DFT results

Crystal & Symmetry & System & Method & Remark & Result \\
\hline
rhombohedral CsClF6 & R-3 & - & r²SCAN & - & static k value 8.5 \\
rhombohedral Ba2CdCu & R3m & - & TPSS & - & mean density of states in a window of roughly ±0.2 eV centred on E_F 0.864 states/eV per atom; avg. Fermi velocity v_F 3.892 10⁵ m/s \\
CaZnGe & P4/nmm & - & SCAN+rVV10 & - & mean density of states in a window of roughly ±0.2 eV centred on E_F 0.142 states/eV per atom \\
Y2VFeO2Se4 & C2/m & - & r²SCAN & doubtful: the cell isn't fully relaxed & net spin moment 0.50 μ_B/atom \\
tetragonal BaAgGe3 & I4mm & - & rev-vdW-DF2 & - & volume 24.2 Å³/atom \\
tetragonal HfZr4Au & P4/mmm & - & GGA-PBEsol & without LO-TO splitting & highest phonon wavenumber at q = 0 (without LO–TO splitting) 186 cm-1 \\
orthorhombic BaNiRuGe2 & F222 & - & r2SCAN+rVV10 & - & mean density of states in a window of roughly ±0.4 eV centred on E_F 0.346 states/eV per atom \\
orthorhombic W2TaSi6 & Fmmm & - & GGA-PBEsol & - & lowest ω_opt(Γ) (< 0 if imaginary) 128.7 cm-1; total EPC strength λ 0.217; conduction-electron mean free path at 300 K 12.87 nm \\
rhombohedral Mg2AuCu3 & R-3m & - & SevenNet-0 (machine-learned potential) & - & K_0 100 GPa \\
tetragonal HgHfPd & P4/nmm & - & HSEsol & - & volume 18.6 Å³/atom \\
orthorhombic Ta2WAl9 & Fmmm & - & LDA & - & mean density of states in a window of roughly ±0.4 eV centred on E_F 0.332 states/eV per atom \\
tetragonal CsKH2I4 & I422 & - & PET-MAD-S 1.6 (machine-learned potential) & - & volume 38.9 Å³/atom \\
D019 Fe3Ga & - & +1.6% uniaxial strain along [0001] & HSE & - & net spin moment 2.17 μ_B/atom \\
trigonal Ca2SnS3 & P-3m1 & - & GGA-PBEsol & - & static k value 26.5 \\
orthorhombic Au3SF2 & Immm & +2.4% uniaxial strain along [100], other dimensions held & vdW-DF2 & - & mean density of states in a window of roughly ±0.2 eV centred on E_F 0.298 states/eV per atom; E(ε) − E(0) 2.380 meV per atom; stress along the uniaxial loading direction (positive for tension) 1.583 GPa \\
KAgF6 & R-3m & at 1.5 GPa & GGA-PBEsol & - & mean electronic dielectric constant ε_∞ 3.071; mean long-wavelength refractive index 1.753 \\
hexagonal TaHf2AlB8 & P6/mmm & - & HSE & - & mean density of states in a window of roughly ±0.4 eV centred on E_F 0.139 states/eV per atom \\
orthorhombic HgMg4Se4Te & Imm2 & - & r²SCAN & - & computed minimum direct band gap 1.713 eV \\
cubic PdAgZn2 & Fm-3m & - & N12 & - & lowest ω_opt(Γ) (< 0 if imaginary) 119.3 cm-1 \\
Li3CeBi2 & P-3m1 & - & GGA-PBEsol & without LO-TO splitting & highest phonon wavenumber at q = 0 (without LO–TO splitting) 368 cm-1 \\
monoclinic Hf2TiRuN4 & P2/m & - & GGA-PBEsol & - & K_0 282 GPa \\
rutile tin(IV) oxide & - & +0.8% uniaxial strain along [110] & GGA-PBEsol & - & E(ε) − E(0) 0.787 meV per atom; stress along the uniaxial loading direction (positive for tension) 2.574 GPa \\
cubic W3Al & Pm-3n & - & GGA-PBEsol & - & Poisson's ratio (Voigt–Reuss–Hill average) 0.264; longitudinal sound velocity v_l (polycrystalline) 5.470 km s⁻¹; S-wave velocity of the polycrystalline material 3.098 km s⁻¹; Debye temperature from elastic wave velocities 413.8 K \\
trigonal La3YS6 & P3m1 & -0.5% biaxial strain in the (11-20) plane & r²SCAN & - & static k value 19.0 \\